Computed values

## SnTiZrS<sub>6</sub>, point defect Sb<sub>S</sub> (site 1 of 2) in a sheet, substitution level 1/24
PBEsol results
energy of substitution: 1.45 eV

## ScIn2N3 in Cc, Mg substituting for In (site 2 of 2), 1 in 12
PET-OMat-S (machine-learned potential) results
energy of substitution: -0.75 eV

## HfZrV4 in F-43m, W substituting for Hf, 1 in 4
r2SCAN results
energy of substitution: -0.25 eV

## CdCu<sub>2</sub>SiS<sub>3</sub>Se in Cm, point defect Cl<sub>S</sub> (site 1 of 2), substitution level 1/12
HSE06 results
remark: doubtful: it includes the strain energy of another functional's geometry
energy of substitution: 1.82 eV

## triclinic CaGe<sub>2</sub>O<sub>5</sub>, point defect Zn<sub>Ge</sub> (site 3 of 3), substitution level 1/8
HSE06 results
remark: doubtful
energy of substitution: 4.97 eV

## BiZrSc in I4/mmm, point defect Hf<sub>Zr</sub>, substitution level 1/10
r²SCAN+rVV10 results
energy of substitution: 0.34 eV

## Rh3Al in I4/mmm, Ge substituting for Al, 1 in 8
r2SCAN results
energy of substitution: 1.06 eV

## Cu<sub>3</sub>Au in I4/mmm, point defect Li<sub>Cu</sub> (site 1 of 2), substitution level 1/24
PET-MAD-S 1.6 (machine-learned potential) results
energy of substitution: -0.66 eV